First-principles data

DFT-r2SCAN predicts that Y2Ir2Sn (C2/c) has a d_NN(Ir–Ir) of 2.52 Å, an Ir–Sn nearest-neighbor distance of 2.71 Å and an Y–Ir nearest-neighbor distance of 2.92 Å. DFT-r2SCAN gives Hf5Ti2In5 (C2/m) an In 5p electron count per atom (filled states) of 2.3 and an occupied In 5p band center relative to the Fermi level of -3.16 eV. DFT-r2SCAN predicts that YMnAl2 (Cmcm) has an elastic stiffness C11 of 145 GPa, an elastic stiffness C12 of 31.2 GPa, an elastic stiffness C13 of 73.9 GPa, an elastic stiffness C22 of 150 GPa, an elastic stiffness C23 of 33.4 GPa and an elastic stiffness C33 of 141 GPa. DFT-r2SCAN predicts that ScIn2 (Cmmm) has a real part ε_1 of the complex permittivity for 633 nm light of -5.9 and an imaginary part of the dielectric constant at a wavelength of 633 nm of 27. DFT-r2SCAN gives Mo2RhIr (Pmm2) a Fermi-level DOS projected onto Mo 4d orbitals (per eV per Mo atom) of 0.77, a Fermi-level DOS projected onto Rh 4d orbitals (per eV per Rh atom) of 0.45 and a Fermi-level DOS projected onto Ir 5d orbitals (per eV per Ir atom) of 0.42. DFT-r2SCAN gives NdPdSb2 (P4/nmm) a Sb 5p electron count per atom (filled states) of 3.4 and an occupied Sb 5p band center relative to the Fermi level of -2.94 eV. DFT-r2SCAN predicts that InGa5 (P4/mmm) has a Ga 4p electron count per atom (filled states) of 1.8 and an occupied Ga 4p band center relative to the Fermi level of -4.31 eV. DFT-r2SCAN predicts that Zr3Ta (Cmcm) has a reflectivity at 450 nm of 53 %, a reflectivity at 550 nm of 52 %, a reflectivity at 633 nm of 56 % and a reflectivity at 650 nm of 57 %. r²SCAN+U+rVV10 predicts that RbNaMnBr4 (P21/m) has an absolute value of the nuclear quadrupole coupling constant of sodium of 1.47 MHz, a frequency of the uppermost Na NQR line of 0.734 MHz, an electric field gradient V_zz at Mn of 1.65 ×10²¹ V/m², a Mn quadrupolar asymmetry parameter η_Q of 0.80, an absolute value of the nuclear quadrupole coupling constant of manganese of 13.1 MHz and a frequency of the uppermost Mn NQR line of 3.59 MHz. r²SCAN+U gives MoO(PO4) (Pnma) an elastic stiffness C44 of 25.8 GPa, an elastic stiffness C55 of 55.3 GPa and an elastic stiffness C66 of 33.3 GPa. DFT-r2SCAN predicts that Zn3SiAs4 (Pmn21) has a heat of formation of -0.14 eV atom⁻¹. DFT-r2SCAN gives YCu3Zn2 (P6/mmm) an average Bader volume per Y atom of 15.9 Å3, an average Bader volume per Cu atom of 15.7 Å3 and an average Bader volume per Zn atom of 14.5 Å3. DFT-r2SCAN gives K2CdTl3 (Cm) a heat of formation of -0.17 eV atom⁻¹. r²SCAN+rVV10 gives K3Na3CuBr8 (C2/m) a magnetic moment of 0.00 μ_B/atom. r²SCAN+U gives Sc2Cr2O7 (C2/m) an absolute value of the nuclear quadrupole coupling constant of chromium of 22.9 MHz and a frequency of the uppermost Cr NQR line of 11.4 MHz. r²SCAN+rVV10 gives C21H17AsO (P21) an electric field gradient V_zz at As of -24.9 ×10²¹ V/m², an As quadrupolar asymmetry parameter η_Q of 0.08, an absolute value of the nuclear quadrupole coupling constant of arsenic of 187 MHz, a frequency of the uppermost As NQR line of 93.7 MHz, an electric field gradient V_zz at O of 17.2 ×10²¹ V/m² and an O quadrupolar asymmetry parameter η_Q of 0.68.